First-principles data

compound	symmetry	functional	result
monoclinic RbGeVSe<sub>3</sub>	P2<sub>1</sub>/m	r2SCAN+rVV10	principal EFG component V<sub>zz</sub> at the Rb site -5.02 ×10²¹ V/m²; rubidium electric field gradient (EFG) asymmetry parameter 0.65; magnitude of C<sub>Q</sub>(Rb) 16.2 MHz; maximum rubidium nuclear quadrupole resonance (NQR) frequency 8.66 MHz; principal EFG component V<sub>zz</sub> at the Ge site -9.32 ×10²¹ V/m²; germanium electric field gradient (EFG) asymmetry parameter 0.17
NbAuZn4	P6/mmm	DFT-r2SCAN	principal EFG component V<sub>zz</sub> at the Nb site -9.41 ×10²¹ V/m²; niobium electric field gradient (EFG) asymmetry parameter 0.00; magnitude of C<sub>Q</sub>(Nb) 72.8 MHz; maximum niobium nuclear quadrupole resonance (NQR) frequency 12.1 MHz; principal EFG component V<sub>zz</sub> at the Zn site 6.02 ×10²¹ V/m²; zinc electric field gradient (EFG) asymmetry parameter 0.00
tetragonal Ca<sub>2</sub>AgGe	P4/mmm	DFT-r2SCAN	principal EFG component V<sub>zz</sub> at the Ge site -11.2 ×10²¹ V/m²; germanium electric field gradient (EFG) asymmetry parameter 0.00; magnitude of C<sub>Q</sub>(Ge) 53.2 MHz; maximum germanium nuclear quadrupole resonance (NQR) frequency 8.86 MHz
PdSeO3	Pnma	DFT-r2SCAN	principal EFG component V<sub>zz</sub> at the Se site -34.6 ×10²¹ V/m²; selenium electric field gradient (EFG) asymmetry parameter 0.02